Task: estimate the DFT-PBE result for cubic ordered Sn0.5Ge0.5 (F-43m) (remark: doubtful: it includes the strain energy of another functional's geometry).
Answer: energy difference ΔE with respect to the I-4m2 phase -137.8 meV atom⁻¹

Q: What does PET-OMAD-S (machine-learned potential) give for hexagonal ordered Si0.5Ge0.5 (P6_3/mmc)?
A: The energy difference ΔE with respect to the I-4m2 phase is 57.13 meV atom⁻¹.

Q: What does DFT (LDA) give for rhombohedral GeSb2Se4 (R-3m) (remark: doubtful: it includes the strain energy of another functional's geometry)?
A: The energy difference ΔE with respect to the I-4m2 phase is 86.56 meV atom⁻¹.

Task: estimate the RPBE result for cubic PbSi (F-43m) (remark: doubtful: it includes the strain energy of another functional's geometry).
Answer: energy difference ΔE with respect to the I-4m2 phase -182.8 meV atom⁻¹